Within r2SCAN meta-GGA, HgK3O (P2_1/m) is found to have a net magnetic moment of 0.0 μB/atom. Ga6Fe6Ho (Immm) was studied in r2SCAN meta-GGA (remark: 4f moments left out), where its net magnetic moment equals 1.0 μB/atom. Within r2SCAN meta-GGA, BaRh6B4 (P6/mmm) is found to have a net magnetic moment of 0.0 μB/atom. Within r2SCAN meta-GGA, Ti3Cu2 (I4/mmm) is found to have a net magnetic moment of 0.0 μB/atom. Within r2SCAN+rVV10, InRbTe2 (I4/mcm) is found to have a net magnetic moment of 0.0 μB/atom. Within r2SCAN meta-GGA, TaCaB4 (P6/mmm) is found to have a net magnetic moment of 0.0 μB/atom. Within r2SCAN+rVV10, NbSnSe2 (P-6m2) is found to have a net magnetic moment of 0.0 μB/atom. Within r2SCAN meta-GGA, Ca4Cd3Pb (I4/mmm) is found to have a net magnetic moment of 0.0 μB/atom.